compound  space group  case  theory  min. optical phonon freq. at Γ (imag. as negative) [cm-1]
Ru3Pt2Ni  P4/mmm  -0.75% biaxial strain in the (100) plane  HSE06  94.08